r2SCAN+rVV10 run on amorphous Ta39Zr32Hf29 oxide (remark: a learned potential made the glass) finished: mass density = 7.499 g/cm^3, Young modulus = 116.433 GPa, average coordination number of the cations = 6.188, average bond length = 2.065 Å, per-atom formation energy = -3.409 eV/atom
r2SCAN+rVV10 run on amorphous Ta76Ba15Ge9 oxide (remark: a learned potential made the glass) finished: mass density = 7.04 g/cm^3
DFT-r2SCAN run on glassy Cu74Ti26 (remark: a learned potential made the glass; some cells are partly ordered) finished: mass density = 7.56 g/cm^3
DFT-r2SCAN run on glassy B17Co44Fe20Si19 (remark: a learned potential made the glass) finished: mass density = 7.24 g/cm^3
r2SCAN+rVV10 run on Ge7S50Sb23Se20 glass (remark: a learned potential made the glass) finished: mass density = 3.81 g/cm^3
r2SCAN+rVV10 run on Hf0.93Ti0.07O2 glass (remark: a learned potential made the glass) finished: mass density = 9.080 g/cm^3, Young modulus = 135.877 GPa, average coordination number of the cations = 6.360, average bond length = 2.097 Å, per-atom formation energy = -3.690 eV/atom
DFT-r2SCAN run on glassy B11Co16Fe73 (remark: a learned potential made the glass) finished: mass density = 7.66 g/cm^3
a learned potential run on amorphous As32Sb15Te29.7S23.3 finished: mass density = 4.766 g/cm^3, number density of atoms = 32.768 atoms/nm³, mean coordination number (MCN) = 2.589
DFT-r2SCAN run on glassy B14Co16Fe17Ni53 (remark: a learned potential made the glass) finished: mass density = 8.336 g/cm^3, average CN = 12.11, average bond length = 2.433 Å, per-atom formation energy = 0.004 eV/atom
r2SCAN+rVV10 run on In0.62Ga0.38O1.5 glass (remark: a learned potential made the glass) finished: mass density = 6.366 g/cm^3, Young modulus = 111.910 GPa, average coordination number of the cations = 5.242, average bond length = 2.072 Å, per-atom formation energy = -1.866 eV/atom
r2SCAN+rVV10 run on Zn0.72Sn0.16Al0.12O1.22 glass (remark: a learned potential made the glass) finished: mass density = 5.488 g/cm^3, Young modulus = 104.993 GPa, average coordination number of the cations = 4.493, average bond length = 1.982 Å, per-atom formation energy = -1.814 eV/atom
r2SCAN+rVV10 run on Ga0.52Zn0.27Sn0.16In0.05O1.445 glass (remark: a learned potential made the glass) finished: mass density = 5.693 g/cm^3, Young modulus = 109.149 GPa, average coordination number of the cations = 4.767, average bond length = 1.966 Å, per-atom formation energy = -1.853 eV/atom
r2SCAN+rVV10 run on Sn0.6In0.26Ga0.14O1.8 glass (remark: a learned potential made the glass) finished: mass density = 6.56 g/cm^3
r2SCAN+rVV10 run on amorphous Pb50Ba35Bi15 oxide (remark: a learned potential made the glass) finished: mass density = 7.12 g/cm^3
DFT-r2SCAN run on glassy Ni42Ti58 (remark: a learned potential made the glass) finished: mass density = 6.160 g/cm^3, average CN = 12.457, average bond length = 2.727 Å, per-atom formation energy = -0.247 eV/atom
r2SCAN+rVV10 run on As23Ge5Se72 glass (remark: a learned potential made the glass) finished: mass density = 4.330 g/cm^3, Young modulus = 14.526 GPa, average CN = 2.333, average bond length = 2.403 Å, per-atom formation energy = -0.034 eV/atom
DFT-r2SCAN run on glassy Co23Fe66P11 (remark: a learned potential made the glass; some cells are partly ordered) finished: mass density = 7.60 g/cm^3
DFT-r2SCAN run on glassy B12Fe63Nb7Si18 (remark: a learned potential made the glass) finished: mass density = 6.95 g/cm^3
r2SCAN+rVV10 run on Ge31Sb16Se53 glass (remark: a learned potential made the glass) finished: mass density = 4.925 g/cm^3, Young modulus = 23.731 GPa, average CN = 2.817, average bond length = 2.536 Å, per-atom formation energy = -0.141 eV/atom
r2SCAN+rVV10 run on Sn0.45Zn0.36In0.19O1.55 glass (remark: a learned potential made the glass) finished: mass density = 6.442 g/cm^3, Young modulus = 119.269 GPa, average coordination number of the cations = 5.328, average bond length = 2.071 Å, per-atom formation energy = -1.712 eV/atom
r2SCAN+rVV10 run on amorphous In68Zn32 oxide (remark: a learned potential made the glass) finished: mass density = 6.58 g/cm^3
r2SCAN+rVV10 run on Si0.79Ti0.21O2 glass (remark: a learned potential made the glass; the cells have voids) finished: mass density = 2.42 g/cm^3
DFT-r2SCAN run on Zr0.5N0.4Ta0.1 glass (remark: a learned potential made the glass; some cells are partly ordered) finished: mass density = 7.60 g/cm^3
r2SCAN+rVV10 run on As24Se68Te8 glass (remark: a learned potential made the glass) finished: mass density = 4.49 g/cm^3
r2SCAN+rVV10 run on amorphous Hf80Al11Zr9 oxynitride with 19% N (remark: a learned potential made the glass) finished: mass density = 8.76 g/cm^3
r2SCAN+rVV10 run on SiYAlOxNy glass (Si:Y:Al = 65:27:8, O:N = 80:20) (remark: a learned potential made the glass) finished: mass density = 3.41 g/cm^3
r2SCAN+rVV10 run on As16Se78Te6 glass (remark: a learned potential made the glass) finished: mass density = 4.42 g/cm^3
DFT-r2SCAN run on amorphous Co82Zr7B6P5 (remark: a learned potential made the glass; some cells are partly ordered) finished: mass density = 8.33 g/cm^3
a learned potential run on amorphous Al73Si17Sc10 oxide finished: mass density = 2.906 g/cm^3, number density of atoms = 83.256 atoms/nm³, average coordination number of the cations = 4.520
r2SCAN+rVV10 run on amorphous Hf79Ti12Zr9 oxide (remark: a learned potential made the glass) finished: mass density = 8.63 g/cm^3
r2SCAN+rVV10 run on amorphous Al75P18Ge7 oxide (remark: a learned potential made the glass) finished: mass density = 3.150 g/cm^3, Young modulus = 125.652 GPa, average coordination number of the cations = 4.557, average bond length = 1.770 Å, per-atom formation energy = -2.940 eV/atom
r2SCAN+rVV10 run on Ag5Se95 glass (remark: a learned potential made the glass) finished: mass density = 4.539 g/cm^3, Young modulus = 15.341 GPa, average CN = 2.242, average bond length = 2.418 Å, per-atom formation energy = 0.092 eV/atom